Computed values

According to r2SCANh, Bi12GeO20 (space group I23) has a magnetic moment of 0.00 μ_B/atom. At the DFT (r2SCAN) level, Re₂C (space group P6₃/mmc) shows a magnetic moment of 0.00 μ_B/atom.